DFT results

Q: What does PBEsol on r2SCAN+rVV10 geometries give for an isolated slab with 8 metal-atom layers built from bulk P21/c HfO₂ in the (1̄11) orientation (4 H₂O adsorbed on each surface per 44 Å² cell) (remark: not checked against measurements; some molecules are loosely bound and turn easily; sensitive to the arrangement of H)?
A: The abs. face-to-face vacuum-level offset is 0.00 eV.

Q: What does rev-vdW-DF2 give for SiMe3(NHSiMe3) adsorbed on TiN(111), with a full layer of NH in the places of the next N (intact molecule, surface coverage 0.68 nm^-2) (remark: not checked against measurements; an idealized termination)?
A: The electronic adsorption energy ΔE_ads, exothermic negative is -0.61 eV.